Simulation summary

Task: estimate the GGA-PBE result for the neutral zinc vacancy (V_Zn) in Be₃ZnO₄ (Amm2) (32-atom cell).
Answer: average nearest-neighbor outward relaxation at the defect site -0.007 Å and maximum change in position of a host atom 0.222 Å